Q: What does LAK give for HfGeSi2O8 (P2)?
A: The mean electron mass is 0.52 m_e.

Task: estimate the DFT-PBEsol result for Pb6SeTe5 (P2/m) (remark: doubtful).
Answer: mean electron mass 0.12 m_e

Q: What does DFT-PBEsol give for InGaAlP3 (Imm2) (remark: doubtful)?
A: The mean electron mass is 0.17 m_e.

Q: What does DFT-r2SCAN give for MgZnSn4O10 (Amm2)?
A: The mean electron mass is 0.27 m_e.

In experiments on TiO2 (anatase, I41/amd), the electron mass is 1 m_e (approximate).
Q: What does revPBE give for TiO2 (P3221)?
A: The mean electron mass is 1.19 m_e.

Task: estimate the DFT-PBE result for SnCdO2 (P4mm) (1.5 GPa).
Answer: mean electron mass 0.35 m_e

Q: What does optB88-vdW give for theta-aluminum oxide (7.5 GPa)?
A: The mean electron mass is 0.40 m_e.

Task: estimate the LAK result for Hf2ZrGeO8 (C222) (remark: doubtful).
Answer: mean electron mass 1.30 m_e

Task: estimate the MS2 result for a sheet of Bi5SbSeTe8.
Answer: mean electron mass 0.10 m_e

Q: What does DFT-PBEsol give for GeSi2O6 (C222) (-1.6% biaxial strain in the (010) plane)?
A: The mean electron mass is 0.55 m_e.

Task: estimate the DFT-PBE result for GaBO2S (Ima2) (+1.2% shear deformation between [010] and [001]).
Answer: mean electron mass 0.36 m_e

Q: What does PW91 give for a nanosheet of SnBrI (lattice parameters set to PbBrI values)?
A: The mean electron mass is 0.30 m_e.

Task: estimate the mBJ result for KBiTi2O6 (P4/mmm).
Answer: mean electron mass 0.92 m_e

Q: What does DFT-PBE give for Y2ScAlN4 (R3m) (remark: doubtful: the gap is so narrow that the bands may be inverted)?
A: The mean electron mass is 0.23 m_e.

Q: What does DFT-r2SCAN give for YSc2InN4 (I-4m2)?
A: The mean electron mass is 0.33 m_e.

Task: estimate the DFT-r2SCAN result for In4Al2As3Sb3 (C2).
Answer: mean electron mass 0.05 m_e

Task: estimate the revPBE result for ScBi2FeO6 (R3) (biaxially strained by +3% in the (0001) plane) (remark: doubtful).
Answer: mean electron mass 4.05 m_e

Q: What does rSCAN give for sodium sulphate-V (biaxially strained by +1.5% in the (001) plane)?
A: The mean electron mass is 0.53 m_e.

Task: estimate the DFT-PBEsol result for BeS2 (Cccm) (biaxially strained by +4.5% in the (001) plane).
Answer: mean electron mass 0.37 m_e

Q: What does DFT (LDA) give for moschelite (mercury(I) iodide) ([100] axis strained by +1.5%, remaining dimensions unchanged)?
A: The mean electron mass is 0.15 m_e.

Q: What does rev-vdW-DF2 give for Ge4SSeTe2 (Pm) (remark: doubtful: the gap is so narrow that the bands may be inverted)?
A: The mean electron mass is 0.29 m_e.

Q: What does rSCAN give for Ga3AlAs3Sb (Pmm2) (remark: doubtful)?
A: The mean electron mass is 0.06 m_e.

Q: What does DFT-r2SCAN give for Ca2TiSiO6 (Fm-3m) (+1.5% biaxial strain in the (001) plane)?
A: The mean electron mass is 1.15 m_e.

Q: What does vdW-DF2 give for Hf3GeO8 (C2/m)?
A: The mean electron mass is 0.48 m_e.